First-principles data

The F<sub>O</sub>–Sc<sub>Hf</sub> complex in ferroelectric orthorhombic HfO<sub>2</sub> (charge -1, spin 1/2, on the O site with 3 Hf at a mean 2.10 Å, about C1 symmetry, nucleus: Hf with 7 O at 2.04 to 2.26 Å, 3.25 Å from the atom with the most spin) was studied in DD-PBE0 on HSE06 geometries (remark: hardly checked against measurements for such a metal; this charge is never the stable one; the electron may be partly the host's own; the orbital term is left out, and may be large; the isotropic part lacks core polarization), where its ¹⁷⁷Hf Fermi contact hyperfine interaction equals 0.69 MHz and its dipolar ¹⁷⁷Hf hyperfine coupling constant T (A∥ = a<sub>iso</sub> + 2T) equals 8.45 MHz.